Computed values

We ran a learned potential, on slabs that it relaxed and DFT didn't on SrMg2O3 (space group P-3m1, #164) and found that its area-weighted surface energy of the Wulff shape (MLIP-relaxed slabs, no DFT relaxation) is 0.62 J/m², its fractional contribution of the dominant facet family to the Wulff surface area, using MLFF-relaxed rather than DFT-relaxed slabs is 90 %, its equilibrium crystal shape (ECS) flatness (slabs relaxed by ML potential, not DFT) is 1, its equilibrium crystal shape (ECS) elongation from MLFF-relaxed slabs without DFT relaxation is 1.057 and its equilibrium morphology sphericity (slabs optimised by ML potential, not by DFT) is 0.84.

We ran a learned potential, on slabs that it relaxed and DFT didn't on MnNi7As2 (space group I4/mmm, #139) and found that its area-weighted surface energy of the Wulff shape (MLIP-relaxed slabs, no DFT relaxation) is 1.74 J/m², its fractional contribution of the dominant facet family to the Wulff surface area, using MLFF-relaxed rather than DFT-relaxed slabs is 18 %, its equilibrium crystal shape (ECS) flatness (slabs relaxed by ML potential, not DFT) is 1.142, its equilibrium crystal shape (ECS) elongation from MLFF-relaxed slabs without DFT relaxation is 1 and its equilibrium morphology sphericity (slabs optimised by ML potential, not by DFT) is 0.97.

When Fe2Zn5 (space group P4/mbm) is calculated with a learned potential, on slabs that it relaxed and DFT didn't, the area-weighted surface energy of the Wulff shape (MLIP-relaxed slabs, no DFT relaxation) is 1.62 J/m², the fractional contribution of the dominant facet family to the Wulff surface area, using MLFF-relaxed rather than DFT-relaxed slabs is 28 %, the equilibrium crystal shape (ECS) flatness (slabs relaxed by ML potential, not DFT) is 1, the equilibrium crystal shape (ECS) elongation from MLFF-relaxed slabs without DFT relaxation is 1.02 and the equilibrium morphology sphericity (slabs optimised by ML potential, not by DFT) is 0.97.

We ran a learned potential, on slabs that it relaxed and DFT didn't on Cu2HgGeTe2S2 (space group C2, #5) and found that its area-weighted surface energy of the Wulff shape (MLIP-relaxed slabs, no DFT relaxation) is 0.47 J/m², its fractional contribution of the dominant facet family to the Wulff surface area, using MLFF-relaxed rather than DFT-relaxed slabs is 27 %, its equilibrium crystal shape (ECS) flatness (slabs relaxed by ML potential, not DFT) is 1.23, its equilibrium crystal shape (ECS) elongation from MLFF-relaxed slabs without DFT relaxation is 1.01 and its equilibrium morphology sphericity (slabs optimised by ML potential, not by DFT) is 0.93.